Computed values

SCAN+rVV10 run on Cd3Mg2S3Te2 (11-20) (space group R3m), 8.5 Å film finished: calculated smallest direct gap = 1.918 eV
HISS+SOC run on SSeTe2Zr2 (space group Pm), two-dimensional (2D) nanosheet, 1 layer finished: calculated smallest direct gap = 0.372 eV
HSEsol run on BaScAuTe3 (space group P21/m) finished: calculated smallest direct gap = 0.821 eV, hole eff. mass (directional harmonic avg.) = 0.321 m0
r2SCAN+D3(BJ)-ATM run on CaSnZn (110) (space group F-43m), 7.0 Å film (remark: doubtful: the gap is so narrow that the bands may be crossed or inverted) finished: calculated smallest direct gap = 0.132 eV
HSE06 run on Cs2H5N (space group Cm) finished: calculated smallest direct gap = 3.989 eV
HISS run on Ga2I6Sn (space group R3), two-dimensional (2D) nanosheet, 2 layers finished: calculated smallest direct gap = 3.180 eV
r2SCAN run on CoO4V (001) (space group C2/m), 17.8 Å film finished: calculated smallest direct gap = 0.691 eV
HSE06 run on AlIn4PSb4 (space group Imm2) finished: calculated smallest direct gap = 0.425 eV